Simulation summary

1. dissociative electron attachment to gas-phase SiCl(NH2)2 producing SiCl(NH2)⁻ and NH2: ωB97M-V//ωB97X-D3(BJ) (remark: not checked against measurements) Eth (thermochemical, 0 K) 2.29 eV
2. otherwise H-covered Ge(001)-2×1, reaction Si2H5* → SiH* + SiH4(g) (elimination from an adsorbed fragment; the group's SiH3 leaves with one of its own H atoms) at the two atoms of one dimer (Ge-Si2H5 and Ge-H), 2.56 nm² cell: transition-state theory on rev-vdW-DF2//r²SCAN+rVV10 (remark: not checked against measurements; the products lie above the transition state) common logarithm of the rate constant in s⁻¹ for going from the path's initial state over the barrier at 300 °C -0.9, common logarithm of the rate constant in s⁻¹ for going from the path's initial state over the barrier at 400 °C 1.2, common logarithm of the rate constant in s⁻¹ for going from the path's initial state over the barrier at 500 °C 2.8
3. bare Ru(0001), Cl atom (bonded to 3 Ru of the surface) of reacted ClF3 (split into Cl (on Ru) and 3 × F (on Ru)), coverage 0.99 per nm²: RPBE ΔSCF on r²SCAN+rVV10 geometries (remark: its lab check passed, but had no case like this; other products may be lower) Cl 2p3/2 BE (vs. EF, one-point calibration to experiment) 198.95 eV
4. low-cristobalite SiO2 (101) facet terminated by single silanols at 4.9/nm², C atom (in a molecule with no bond to the surface; bonded to 2 H and 2 C; C-C 1.53 Å) of intact adsorbed BuPO3H2, adsorption density 0.61 nm⁻²: r²SCAN on r²SCAN+rVV10 geometries Bader atomic charge q(C) in the electronic ground state 0.05 e, QTAIM charge of C in the presence of the core hole, including the hole's charge -1.08 e, increase in the adsorbate's Bader electron population with the core hole (an overestimate of the charge transfer) 0.05
5. wurtzite ZnO, copper-hydrogen pair (Cu_Zn–H_i), defect charge of 0: r2SCAN QTAIM charge of a single Zn atom 3.3 Å away from the defect centre 1.27 e, Zn Bader charge (mean of 2 atoms, 3.4 Å from defect centre) 1.27 e, Zn Bader charge (mean of 2 atoms, 3.5 Å from defect centre) 1.26 e, QTAIM charge of a single O atom 3.7 Å away from the defect centre -1.27 e, QTAIM charge of a single O atom 4.0 Å away from the defect centre -1.27 e
6. wurtzite AlN co-doped with Ca (16.7% of cation sites) and Zr (16.7% of cation sites), fully relaxed Al32Ca8Zr8N48 supercell, one special quasi-random structure: r²SCAN+rVV10 mean BEC of Al perpendicular to c 2.64 e, mean Born dynamical charge of Al along [0001] or [001] (c axis) 2.74 e, mean BEC of Ca perpendicular to c 2.18 e, mean Born dynamical charge of Ca along [0001] or [001] (c axis) 2.25 e, mean BEC of Zr perpendicular to c 3.78 e, mean Born dynamical charge of Zr along [0001] or [001] (c axis) 4.03 e
7. amorphous mixed oxide of indium, gallium and zinc in the atomic proportions 1:3:2, Zn atom (bonded to 5 O; 3.38 Å from the defect) at interstitial H (charge -1; as H on metal; nearest metals Ga at 1.6 Å, Zn at 2.0 Å, Ga at 2.6 Å, Ga at 2.9 Å and Ga at 3.0 Å): LAK on r²SCAN geometries (remark: such values missed their lab check; a learned potential made the glass; usually not the lowest form at this charge) ⁶⁷Zn quadrupolar coupling constant C_Q 28.6 MHz
8. gaseous Mo(iPrCp)2, name: bis(isopropylcyclopentadienyl)molybdenum: ωB97M-V//ωB97X-D3(BJ) cation relaxation energy (E_relaxed − E_neutral geometry) -0.16 eV, E(anion//anion) − E(anion//neutral) -0.03 eV